tetragonal Ti4Ru3 (space group I4/mmm) by r²SCAN → B0 204 GPa
rhombohedral InGaF6 (space group R-3) by r²SCAN → B0 30 GPa
TiTe5 (space group Cmcm) by r²SCAN+D4 → B0 24 GPa
cubic CsScP2Se6 (space group P213) by r²SCAN+rVV10 → B0 25 GPa
monoclinic Cu2MgGeO4 (space group C2/m) by r²SCAN → B0 147 GPa
tetragonal SrSe3 (space group P-421m) by r²SCAN+rVV10 → B0 41 GPa
triclinic InV7O18 (space group P1) by r²SCAN+U → B0 15 GPa
trigonal Re6OsIr (space group P-3m1) by r²SCAN → B0 397 GPa
hexagonal Ti2TaO3 (space group P-6) by r²SCAN → B0 238 GPa
monoclinic cadmium aluminum sulfide (space group Pc) by r²SCAN → B0 39 GPa; vs measured: CdAl2S4 (tetragonal, I-4): bulk modulus 44.6 GPa
orthorhombic Re2IrB6 (space group Pmmn) by r²SCAN → B0 318 GPa
tetragonal HfTiN2 (space group I41/amd) by r²SCAN → B0 279 GPa
monoclinic Ti2GeSi3 (space group C2) by r²SCAN → B0 141 GPa
TaMo3 (space group Fm-3m) by r²SCAN → B0 257 GPa
tetragonal La4Bi2Sb (space group I-42d) by PBEsol → B0 57 GPa
cubic Ba2AuBi (space group Fm-3m) by r²SCAN+rVV10 → B0 35 GPa
orthorhombic TlBaAlTa2Si2O12 (space group P212121) by r²SCAN → B0 87 GPa
SnGeTe2 (space group Fd-3m) by r²SCAN+rVV10 → B0 51 GPa
trigonal Sc3Zr4Tc16Zn (space group P3m1) by PBEsol → B0 221 GPa
monoclinic dichlorodioxomolybdenum(VI) (space group Cc) by r²SCAN → B0 17 GPa
Cs7Pb7O9(BO3) (space group R3) by r²SCAN → B0 18 GPa
trigonal SrAlSn (space group P-3m1) by r²SCAN → B0 43 GPa
hexagonal Ti3WC4 (space group P63/mmc) by r²SCAN → B0 297 GPa
cubic LiTb4Ga6Al6 (space group Im-3m) by r²SCAN → B0 73 GPa